Simulation summary

| compound | space group | system | method | result |
|---|---|---|---|---|
| Pr₂Be₂SiO₇ | P-42₁m | - | DFT-r2SCAN | volume 11.5 A^3/atom |
| Ba2PdPtSn4 | Amm2 | - | DFT-r2SCAN | total DOS at the Fermi energy calculated with SOC 0.36 per eV per atom |
| KPt₂Te₃ | R-3m | - | r²SCAN+rVV10 | shear modulus 15.7 GPa; Young's modulus 40.4 GPa; Poisson ratio (ν) 0.28; theoretical density 7.67 g/cm^3; bulk modulus 26.6 GPa; universal elastic anisotropy (AU) 1.7 |
| Ti3Sb | I4/mcm | 121Sb Mössbauer spectrum | DFT-r2SCAN | Sb isomer shift relative to InSb 2.08 mm/s; nuclear quadrupole coupling constant of antimony 5.55 mm/s; electric field gradient Vzz at Sb -12.7 ×10²¹ V/m²; ηQ(Sb) 0.88 |